Calculated properties

Compound; Space group; Case; Theory; Result
TaNbC2 (11-20) surface; P-6m2; 6.1 Å film; PW91; work function φ 3.82 eV
C54 titanium disilicide; -; Sn_{Si}, under +2.4% of biaxial strain in the (001) plane, 1 in 24; LDA; DOS near EF (about ±0.4 eV) 0.374 states/eV per atom
Si7C; P-43m; -; WC; "DOS near EF (about ±0.4 eV) 0.096 states/eV per atom; Voigt–Reuss–Hill shear modulus 70.25 GPa; aggregate Young's modulus Y (VRH) 173.1 GPa; enthalpy of mixing ΔH_mix with respect to pure Fd-3m carbon and Fd-3m silicon 169.8 meV per atom; Poisson's ratio (Hill) 0.232; empirically predicted hardness HV 10.61 GPa"
La3YAs4; I4/mmm; Sc_{Y}, 1 in 4; MACE-MPA-0 (machine-learned potential); ΔE_sub 0.92 eV